Calculated properties

| Compound | Case | Functional | Remark | Stable defect charge at E_F − E_V = 0, with E_V that of a-In2O3 [e] | Stable charge state at the CBM of amorphous In2O3 [e] |
|---|---|---|---|---|---|
| an O vacancy with added Cl near the interface of amorphous HfO2 on amorphous In2O3 | 1.0 Å into the amorphous HfO2 from interface 1 | DFT (r2SCAN) | one site in one model; shallow levels aren't counted; includes a wider rearrangement of the stack | 3 | 1 |